{"compound": "Ta2GaC (0001) deposited on aluminum phosphide (110)", "method": "r2SCAN+rVV10 with HSE06 band edges", "remark": "this method failed a lab check: a barrier's change between two metals on one substrate", "electron barrier [eV]": 0.47, "hole barrier [eV]": 1.79}
{"compound": "WIr3 on ZnSe(110)", "method": "r2SCAN with HSE06 band edges", "remark": "this method failed its lab check", "electron barrier [eV]": 0.41, "hole barrier [eV]": 1.88}
{"compound": "HfNi2Si2 on zinc oxide (10-10)", "method": "r2SCAN with HSE06 band edges", "remark": "this method failed its lab check", "electron barrier [eV]": -0.13, "hole barrier [eV]": 2.63}
{"compound": "tantalum digermanide on gallium nitride (000-1)", "method": "r2SCAN with HSE06 band edges", "remark": "this method failed its lab check", "electron barrier [eV]": 0.63, "hole barrier [eV]": 2.52}
{"compound": "TiAlN2 (001) [rock salt (100)] deposited on thorium oxytelluride (001)", "method": "r2SCAN+rVV10 with HSE06 band edges", "remark": "this method failed a lab check: a barrier's change between two metals on one substrate", "electron barrier [eV]": -0.43, "hole barrier [eV]": 0.97}
{"compound": "monolayer SnO on Sb(01-12)", "method": "r2SCAN+rVV10 with HSE06 band edges", "remark": "this method failed a lab check: a barrier's change between two contacts, against spectra", "electron barrier [eV]": 1.879, "hole barrier [eV]": 2.11}
{"compound": "niobium phosphide (001) deposited on AlGaAs2 (100) [zincblende (110)]", "method": "r2SCAN+rVV10 with HSE06 band edges", "remark": "this method failed a lab check: a barrier's change between two metals on one substrate", "electron barrier [eV]": 1.08, "hole barrier [eV]": 0.67}
{"compound": "scandium arsenide on H-terminated diamond (110)", "method": "r2SCAN with HSE06 band edges", "remark": "this method failed its lab check", "electron barrier [eV]": 4.49, "hole barrier [eV]": 0.81}
{"compound": "scandium phosphate (100) (zircon type)/rhodium (001) interface", "method": "r2SCAN+rVV10 with HSE06 band edges", "electron barrier [eV]": 2.47}
{"compound": "I41/amd Sn(100) on Fddd Ag2SO4(011)", "method": "r2SCAN+rVV10 with HSE06 band edges", "remark": "this method failed a lab check: a barrier's change between two metals on one substrate", "electron barrier [eV]": 1.42, "hole barrier [eV]": 1.75}
{"compound": "substitutional Te on the N site at the Pt(311)/GaN(10-10) interface", "system": "2.02×10¹⁴ per cm²", "method": "r2SCAN", "remark": "a lone dopant may differ; an idealized interface; this method failed its lab check on Si and Ge", "electron barrier [eV]": 1.16, "hole barrier [eV]": 1.20}
{"compound": "film of a-Be2Y2O5 on gallium nitride", "method": "r2SCAN with hybrid band edges", "remark": "a learned potential made the glass; this method failed a lab check: barrier for electrons", "electron barrier [eV]": 1.936}
{"compound": "cobalt (10-10)/1L molybdenum disulfide", "method": "r2SCAN+rVV10 with HSE06 band edges", "remark": "this method failed a lab check: a barrier's change between two contacts, against spectra", "electron barrier [eV]": 0.706, "hole barrier [eV]": 1.372}
{"compound": "Pm-3m TaIr3(110) on Ia-3 Pr2O3(110)", "method": "r2SCAN+rVV10 with HSE06 band edges", "remark": "this method failed a lab check: a barrier's change between two metals on one substrate; 4f levels left out", "electron barrier [eV]": 1.40, "hole barrier [eV]": 3.65}
{"compound": "sodium fluoride (001) (rock salt type)/palladium (001) interface", "method": "r2SCAN+rVV10 with HSE06 band edges", "electron barrier [eV]": 4.57}
{"compound": "Fm-3m TaN(100) on P42/mnm MgTa2O6(100)", "method": "r2SCAN+rVV10 with HSE06 band edges", "remark": "this method failed a lab check: a barrier's change between two metals on one substrate", "electron barrier [eV]": 0.33, "hole barrier [eV]": 4.12}